According to SevenNet-l3i5 (machine-learned potential), SrLa₂PbO₆ (space group R-3) has a minimum optical phonon frequency ω_min at the Γ point (imaginary modes negative) of 101.0 cm-1.

According to DFT (PBEsol), RuPd8 (space group I4/mmm) has a minimum optical phonon frequency ω_min at the Γ point (imaginary modes negative) of 121.2 cm-1.